Simulation summary

According to r²SCAN-D4//ωB97X-D3(BJ), the gas-phase dissociative electron attachment e⁻ + Me2C=CH2 → CH3C(CH)CH3⁻ + H (parent molecule: isobutene) (remark: not checked against measurements) has a thermodynamic threshold (T = 0 K) of 4.03 eV.
At the PBE0-D3(BJ)//ωB97X-D3(BJ) level, electron-impact ion-pair formation from gas-phase CHFBrI giving CHFBr⁺ and I⁻ (remark: not checked against measurements) shows a thermodynamic threshold (T = 0 K) of 7.46 eV.
According to B2GP-PLYP-D3(BJ)//ωB97X-D3(BJ), the gas-phase dissociative ionization e⁻ + RhCp(CO)(py) → RhCp(CO) + pyridine⁺ + 2 e⁻ (py: pyridine) (remark: not checked against measurements; a ground state's spin is unsure) has a thermodynamic threshold (T = 0 K) of 10.78 eV.
According to ωB97M-V//ωB97X-D3(BJ), the gas-phase dissociative electron attachment e⁻ + InH2(SiMe3) → InH2 + SiMe3⁻ (remark: not checked against measurements) has a thermodynamic threshold (T = 0 K) of 1.81 eV.
At the CCSD(T)//ωB97X-D3(BJ) level, Ca(OH)⁻ formation through loss of neutral OH in DEA to gaseous Ca(OH)2 (remark: not checked against measurements) shows a thermodynamic threshold (T = 0 K) of 3.86 eV.
At the B2GP-PLYP-D3(BJ)//ωB97X-D3(BJ) level, the gas-phase dissociative electron attachment e⁻ + ZnMe(NC4H8) → Zn(NC4H8) + CH3⁻ (ligand: pyrrolidino) (remark: not checked against measurements) shows a thermodynamic threshold (T = 0 K) of 3.20 eV.
According to ωB97M-V//ωB97X-D3(BJ), the gas-phase dissociative electron attachment e⁻ + GeHEt → GeEt⁻ + H (remark: not checked against measurements) has a thermodynamic threshold (T = 0 K) of 2.14 eV.
At the CCSD(T)//ωB97X-D3(BJ) level, electron-impact ion-pair formation from gas-phase CFClBrI giving CFClI⁺ and Br⁻ (remark: not checked against measurements) shows a thermodynamic threshold (T = 0 K) of 7.09 eV.